crystal; symmetry; system; functional; result
Ag3Cu3Pb2; Pmm2; at the lattice parameters of Ag3Cu3Sn2; PBE+SOC; density of states within about 0.2 eV of the Fermi level 0.247 states/eV per atom
Zr2Si3C5; R3m; -; PET-MAD-S 1.6 (machine-learned potential); volume 13 Å³ per atom